DFT results

We ran r2SCAN+rVV10 on Li3CeSc2Te6 (C2/m) and found that its electron effective mass is 0.62 m_e.